DFT results

formula & symmetry & case & theory & remark & result \\
\hline
tetragonal MoSi$_{2}$ & I4/mmm, no. 139 & Si$_{i}$ defect & PBEsol + defect scattering theory & not checked against measurements; only the initial slope, as a whole at.% may add far less; may not be converged with the cell's size; another form has nearly the same energy & Δρ$_{0}$,avg/c in the dilute limit 157 μΩ cm per at.% \\
fluorite-type CoSi$_{2}$ & Fm-3m, no. 225 & vanadium atom occupying a Co lattice site & RPBE & not checked against measurements & lowest eigenvalue of the elastic dipole tensor (positive for lattice expansion) 0.0 eV; P$_{2}$, elastic dipole tensor eigenvalue with P$_{1}$ ≤ P$_{2}$ ≤ P$_{3}$ (positive for expansion) 12.1 eV; highest principal component of the elastic dipole tensor, P$_{max}$ (positive for expansion of the host) 12.1 eV \\
beta-Si3N4 & P63/m & Fe on Si's site, charge -1, spin 5/2, about Cs symmetry, nucleus: Fe with 4 N at 1.89 to 1.90 Å, part of the defect and with the most spin & HSE06 & - & net spin within the atom's Voronoi cell 4.103 electrons; atomic s spin population ρ$_{s}$ (PAW sphere) 0.017 electrons; site-projected net spin of p character (PAW sphere) 0.096 electrons; d-orbital spin population in the atom's PAW sphere 3.913 electrons \\
amorphous InGaZnO4 of low density (5.53 g/cm³) & - & O atom (neighbours Ga at 1.93 Å (which has 4 O), Ga at 1.96 Å (4 O), Ga at 1.97 Å (4 O), Ga at 2.13 Å (5 O); 2.21 Å from the defect) at an O vacancy (charge +2; the missing O was bonded to 2 Ga and 1 Zn; nearest metals Ga at 1.8 Å, Zn at 2.0 Å, Ga at 2.1 Å, Ga at 3.3 Å and Ga at 3.7 Å) & LAK ΔSCF on r2SCAN geometries & not checked against measurements; a learned potential made the glass; without the cell's charged background, about 0.2 eV higher per unit of positive charge & O 1s core-level binding energy shift relative to the O average in the defect-free film 1.55 eV \\
orthorhombic Rh$_{2}$Si(110) & Pnma, no. 62 & outer planes as cut: Si/Si/Rh/Rh at depths of 0.0/0.2/0.4/0.8 Å, axes: 5.5 × 3.9 × 7.4 Å & optB88-vdW//rev-vdW-DF2 & not checked against measurements & electron work function 4.86 eV \\
amorphous indium zinc oxide with an atomic In:Zn ratio of 1:3 & - & O atom (bonded to 1 In and 3 Zn; 3.67 Å from the defect) at an O vacancy (charge +2; the missing O was bonded to 4 In; nearest metals In at 2.2 Å, In at 2.5 Å, In at 2.6 Å, In at 2.6 Å and Zn at 2.9 Å) & r2SCAN & not checked against measurements; a learned potential made the glass; without the cell's charged background, about 0.2 eV higher per unit of positive charge; with the core hole its sign may differ & initial-state O 1s core-level binding energy shift relative to the O average in the defect-free film -0.53 eV; initial-state O 1s core-level shift (CLS) from the same atom's binding energy in the pristine structure -0.01 eV \\
amorphous oxide with a metal composition of In:Ga:Zn = 5:1:3 & - & Zn atom (bonded to 5 O; 3.88 Å from the defect) at interstitial H (charge +1; as a hydroxyl; nearest metals Zn at 2.3 Å, Zn at 2.6 Å, In at 2.6 Å, In at 2.6 Å and Ga at 2.8 Å) & LAK on r2SCAN geometries & such values missed their lab check; a learned potential made the glass; the sign means little, as η is near 1 & ⁶⁷Zn NMR quadrupolar coupling parameter C_Q 19.6 MHz \\
tetragonal (P42/nmc) ZrO2 with Zn on 9.38% of the cation sites and compensating vacancies on 4.69% of the O sites & - & stress-free, one quasi-random Zr29Zn3O61 cell & HSE06 on r2SCAN+rVV10 geometries & the same calculation in r2SCAN+rVV10 missed its lab check; the tetragonal cell is distorted, and is tetragonal only on average & energy relative to the polar orthorhombic Pca2_1 phase -50.1 meV per formula unit \\
*SiClF$_{3}$ → *SiClF$_{2}$ + *F on t-WSi$_{2}$(112) (tetragonal phase, Si-terminated) & - & - & harmonic transition-state theory on RPBE//rev-vdW-DF2 & the reactant is unbound in this method, so this means little & log10 of the forward rate coefficient in s⁻¹ at 200 °C 2.4; log10 of the forward rate coefficient in s⁻¹ at 300 °C 4.0; log10 of the forward rate coefficient in s⁻¹ at 400 °C 5.2 \\
bare W(110) surface & - & reaction MeSH → SMe* + H* (by S-H scission; MeSH = methanethiol), supercell area of 1.13 nm² & r2SCAN+rVV10 & not checked against measurements & E(adsorbed products) − E(separated reactants) -3.60 eV \\
a free-standing (-101) film of 8 cation layers cut from monoclinic (P21/c) HfO2 & - & with 1 × (3 O replaced by 2 N) on each face per 35 Å² cell & r2SCAN+rVV10 & not checked against measurements; the k-mesh can miss a band edge & electron affinity measured from the bulk E$_{C}$ to the mean of the two surface vacuum levels 2.46 eV \\
the reaction 1/2 [Cu(iPr-amd)]2(g) + 25/6 [AlH(CH3)2]2(g) → CuAl2(s) + 1/3 Al(iPr-amd)(CH3)2(g) + 2/3 AlH2(iPr-amd)(g) + 16/3 Al(CH3)3(g) + 7/2 H2(g) & - & iPr-amd: N,N'-diisopropylacetamidinate & rev-vdW-DF2 & this method missed its lab check, putting depositions too far uphill & ΔE$_{el}$ for the reaction 0.73 eV; Gibbs free energy change at 200 °C for gaseous reactants and products each at 1 bar -3.25 eV; Gibbs free energy change at 300 °C for gaseous reactants and products each at 1 bar -4.00 eV; Gibbs free energy change at 400 °C for gaseous reactants and products each at 1 bar -4.76 eV \\
cyclo[CCH(O)CH$_{2}$CH$_{2}$CHCH]_ad + O_ad → cyclo[CCH(O)CH$_{2}$CHCHCH]_ad + OH_ad on the (10-11) surface of Ru & - & - & harmonic transition-state theory on RPBE//rev-vdW-DF2 & - & log10 k$_{fwd}$ (s⁻¹ per site, unit coverages) at 200 °C -0.6; log10 k$_{fwd}$ (s⁻¹ per site, unit coverages) at 300 °C 1.8; log10 k$_{fwd}$ (s⁻¹ per site, unit coverages) at 400 °C 3.5; base-10 logarithm of the per-site reverse rate constant in s⁻¹ at 300 °C and unit coverages 3.9 \\
monoclinic ZrO$_{2}$ & P2$_{1}$/c, no. 14 & V$_{O}$ defect, charge +1, spin 1/2, on the O site with 3 Zr at a mean 2.09 Å, about C1 symmetry, nucleus: O with 4 Zr at 2.12 to 2.36 Å, 4.43 Å from the atom with the most spin & DD-PBE0 on HSE06 geometries & - & ¹⁷O isotropic hyperfine coupling constant -6.18 MHz; ¹⁷O dipolar hyperfine coupling T (A∥ = a$_{iso}$ + 2T) -3.69 MHz; e²qQ/h for ¹⁷O -0.64 MHz; net spin within the atom's Voronoi cell 0.061 electrons \\
conversion of adsorbed CH$_{2}$CH(CH$_{2}$)O and adsorbed oxygen into adsorbed CH$_{2}$CH(CH)O and adsorbed OH on Ir(211) & - & - & r2SCAN+rVV10//rev-vdW-DF2 & not checked against measurements & ΔE$_{rxn}$ (species adsorbed separately) -0.37 eV \\
Σ5 (210)[001] symmetric tilt grain boundary in rock-salt HfN & - & - & r2SCAN & not checked against measurements & grain boundary energy 1.779 J/m²; ΔV/A 0.48 angstrom \\
Si(001) 2×1 surface with the first layer replaced by Ge, without co-adsorbates & - & reaction SiH2CH3* → SiH(CH3)* + H* (decomposition of an adsorbed fragment; the group's H moves to a surface Ge atom that is three or more bonds from its site, and its Si atom bonds to a surface Ge atom that is two bonds from its site) at the two atoms of one dimer (Ge-SiH2CH3 and Ge-H), surface supercell of 2.36 nm² & r2SCAN+rVV10 & not checked against measurements; a state with two lone dangling bonds may have a lower, spin-polarized form & Δ$_{r}$E 0.06 eV \\
α-cristobalite SiO$_{2}$(101) slab with single (Q3) silanols at a coverage of 4.9 nm⁻² & - & C atom (bonded to 2 H, C and Al; C-C 1.54 Å, C-Al 1.98 Å) of intact adsorbed Al(iBu)3, at a coverage of 0.61/nm² & HSE06 ΔSCF on r2SCAN+rVV10 geometries & not checked against measurements & core-level C 1s binding-energy shift (relative to C bonded to 2 H, C and Al in gaseous Al(iBu)3) -0.94 eV \\
fluorinated (111) surface of cubic bixbyite In$_{2}$O$_{3}$ with 3.4 bridging F atoms per nm² & - & surface In atom (bonded to 4 O and 2 F; 1.2 Å below the surface's top heavy atom; one of 3 alike) & HSE06 ΔSCF on r2SCAN+rVV10 geometries & its lab check passed, but had no case like this & binding energy offset of the indium 3d5/2 photoemission peak from the substrate's own peak 0.57 eV \\
4H-SiC (P63mc) with P on 1.56% of the Si sites (7.6×10²⁰ cm⁻³) & - & periodic array of neutral dopants, site beside 4 C (quasi-cubic), at the undoped r2SCAN lattice, site symmetry 3m, no spin-orbit coupling & r2SCAN & not checked against measurements; another form is close in energy, and other methods may prefer it & Fermi level relative to the conduction band minimum 0.270 eV \\
[Cu(C$_{7}$H$_{6}$N$_{2}$)(OH)(H$_{2}$O)$_{4}$]⁺ in aqueous solution & - & octahedral, doublet, ligand bound by 1 ring N, protonated at ring N; ligand, in any protonation state: benzimidazole & B3LYP-D4/C-PCM with no outer waters & - & distance from the most positive H to its bonded O atom 0.971 angstrom; vibrational ZPE 601.1 kJ/mol; coordination number of Cu 6 \\
HF* + * → F* + H* on Al/Rh-terminated RhAl(110), with * a surface site & - & - & optB88-vdW//rev-vdW-DF2 & not checked against measurements & ΔE$_{rxn}$ (species adsorbed separately) -1.14 eV \\
Mo((CH3)3CN) adsorbed on Mo(110) precovered with 10.7 O per nm² & - & A = 1.12 nm² & r2SCAN+rVV10//rev-vdW-DF2 & the same calculation in rev-vdW-DF2 missed its lab check on clean surfaces; the layer rearranges into a higher form than its reference, and a lower one may exist; a bond is so stretched that an adsorbate may be little more than its pieces; a ligand is bound by another atom than usual; the layer has a lower arrangement that the search missed & ΔE$_{ads}$ relative to the clean surface (positive = weaker adsorption) 1.18 eV \\
the gas-phase protolysis In(CH3)3 + HI → In(CH3)2I + CH4 & - & - & CCSD(T)//ωB97X-D3(BJ) & - & enthalpy change from reactants to products at 298 K -184.8 kJ/mol \\
(001)-oriented polar orthorhombic Hf$_{0.5}$Zr$_{0.5}$O$_{2}$ (space group Pca2_1) between short-circuited (111)-oriented aluminum electrodes & - & monodomain ordered-alloy ferroelectric 8 cation layers thick, fcc Al constrained to its in-plane lattice, abrupt interfaces, polarization with respect to Fm-3m fluorite & r2SCAN+rVV10 & not checked against measurements & lower principal value of the electrode's lattice-mismatch strain when fitted to the film (positive if stretched) -6.9 %; maximum principal strain of the electrode matched to the film (tensile positive) 3.2 % \\
Al$_{2}$O$_{3}$-covered Al$_{0.25}$Ga$_{0.75}$N(0001) & - & Al atom (bonded to 3 O at 1.78 to 1.88 Å and 1 N at 1.89 Å; 3.5 Å from the defect's centre; 0.9 Å into the amorphous Al2O3 from the interface at the N face (000-1) of Al0.25Ga0.75N) at an O vacancy (charge +2; 2.9 Å into the amorphous Al2O3 from the interface at the N face (000-1) of Al0.25Ga0.75N) in a stack & HSE06 & one small model of the interface; the glass has partly ordered; includes a wider rearrangement of the stack; atoms move off their sites & IAO partial charge on Al in the ground state 1.26 e \\
gaseous ZnMe2(SMe2) & - & name: (dimethyl sulfide)dimethylzinc & B2GP-PLYP-D3(BJ)//ωB97X-D3(BJ) & not checked against measurements; an electronic state is unsure & vertical ionization energy 8.65 eV \\
boron–vanadium neutral-atom pair in isolation & - & best candidate found for the electronic ground state & scalar-relativistic r2SCAN & - & E(next) − E(lowest) for the electron configurations found at R = 1.3 Å 0.70 eV; E(next) − E(lowest) for the electron configurations found at R = 1.4 Å 0.79 eV; E(next) − E(lowest) for the electron configurations found at R = 1.5 Å 0.55 eV; E(next) − E(lowest) for the electron configurations found at R = 1.6 Å 0.03 eV \\
gas-phase reaction CH3CH(CH3)NCCHNC(CH3)CH3 → CH3C(CH3)NCHCNH + CH3CHCH2 & - & - & optB88-vdW//PBE0-D3(BJ) & not checked against measurements & molar enthalpy of reaction at 298 K 83.4 kJ/mol \\
gas-phase dissociative electron attachment e⁻ + c-C4H6F2 → C4H6F (SMILES F[C]1CCC1) + F⁻ & - & parent molecule: 1,1-difluorocyclobutane & B2GP-PLYP-D3(BJ)//ωB97X-D3(BJ) & not checked against measurements & reaction threshold energy from thermochemistry at 0 K 1.79 eV \\
Se-doped InGaZnO$_{4}$ (R3m, 2.78% of O sites substituted, 1.4×10²¹ cm⁻³) & - & crystal with Ga and Zn in separate layers, periodic array of neutral dopants, site beside 1 Ga and 3 Zn, at the undoped r2SCAN lattice, a competing form, moved to the site beside 1 Zn and 3 In, site symmetry m & r2SCAN & not checked against measurements & energy relative to the preferred form with site symmetry m 0.27 eV; mean bond distance between the selenium atom and its first neighbours 2.436 angstrom; minimum nearest-neighbor bond length d$_{min}$ of Se 2.226 angstrom; maximum nearest-neighbor (NN) distance d$_{max}$ of Se 2.508 angstrom; Se off-centering distance 0.26 angstrom \\
the transition state of the gas-phase reaction MoOCl4 + SiH3OH → MoO(OSiH3)Cl3 + HCl & - & singlet path; second reactant: a molecular model of a lone silanol, in its smallest model; surface modeled: silica & ωB97X-D3(BJ) & - & length of the developing hydrogen–chlorine bond 1.53 angstrom; Mayer bond order of the forming H-Cl bond 0.55 \\